First-principles data

compound, system, theory, remark, segregation energy from a substitutional site in bulk Ir (negative if bound) (most stable site) [eV]
Ru-segregated Ir(111)/TiN(001) coincidence interface, "one solute per 1.02 nm² of interface, lattice-matched at 16:11 surface cells with a 4.3° twist, mismatch strain of 3.6% and 0.3% taken up by TiN", RPBE, "not checked against measurements; an idealized interface, with no sites tried inside the TiN", 0.00